Calculated properties

binary-encounter-Bethe (BEB) theory on G0W0 levels//ωB97X-D3(BJ) gives gaseous HSO2 (name: hydridodioxosulfur) (remark: not checked against measurements) a σ_ion (total, electron impact, 100 eV) of 6.24 Å², a σ_ion (total, electron impact, 200 eV) of 5.28 Å², a σ_ion (total, electron impact, 500 eV) of 3.26 Å² and a σ_ion (total, electron impact, 1000 eV) of 2.01 Å². binary-encounter-Bethe (BEB) theory on G0W0 levels//ωB97X-D3(BJ) predicts that gaseous BMe2(NCO) (name: (isocyanato)dimethylborane) (remark: not checked against measurements) has a σ_ion (total, electron impact, 100 eV) of 12.4 Å², a σ_ion (total, electron impact, 200 eV) of 10.1 Å², a σ_ion (total, electron impact, 500 eV) of 6.02 Å² and a σ_ion (total, electron impact, 1000 eV) of 3.68 Å².